Simulation summary

SnZrS in P4/nmm, No. 129 by r²SCAN+rVV10 -> total magnetic moment per atom 0.00 Bohr magnetons per atom
Be<sub>2</sub>ZnTe<sub>3</sub> in Cmc2<sub>1</sub>, No. 36 by DFT-r2SCAN -> volumetric mass density 5.27 g/cm3, E<sub>compound</sub> − E<sub>competing</sub> phases 11 meV atom⁻¹, E<sub>coh</sub> per atom 3.14 eV atom⁻¹